{"formula": "clean C54 TiSi2(001) surface", "case": "surface Ti atom (bonded to 8 Si, and to F of the adsorbate; 0.1 Å above the adsorbate-free surface's top heavy atom) beside intact adsorbed WF6, coverage 0.64 per nm²", "xc": "PBEsol ΔSCF on r2SCAN+rVV10 geometries", "remark": "its lab check passed, but had no case like this; the thin slab distorts; the surface is metastable, as it has a lower form; its calibration, in a metal, may not carry over; at best metastable, as a reacted form is lower", "Ti 2p3/2 binding energy (referenced to the Fermi level, calibrated to one measured line) [eV]": 454.22}
{"formula": "bare, unpassivated (100) TiN", "case": "surface Ti atom (bonded to 5 N, and to O of the adsorbate; level with the adsorbate-free surface's top heavy atom; one of 2 alike) beside reacted tBuCOOH (split into C5H9O2 (on Ti) and H (on Ti)), coverage 0.86 per nm²", "xc": "RPBE ΔSCF on r2SCAN+rVV10 geometries", "remark": "its lab check passed, but had no case like this; its calibration, in a metal, may not carry over; other products may be lower", "Ti 2p3/2 binding energy (referenced to the Fermi level, calibrated to one measured line) [eV]": 455.10}